Calculated properties

monoclinic ordered SrMg$_{0.5}$Zn$_{0.5}$F$_{4}$ [Cm, #8] | TASK | theoretical TASK lowest direct band gap minus fundamental band gap 0.51 eV
ZnAl2Rh2O7 [R3m] | TASK | theoretical TASK lowest direct band gap minus fundamental band gap 0.23 eV
RhOF [P21/c] | TASK | theoretical TASK lowest direct band gap minus fundamental band gap 0.18 eV
orthorhombic LuSBr [Pmmn, #59] | TASK | theoretical TASK lowest direct band gap minus fundamental band gap 0.04 eV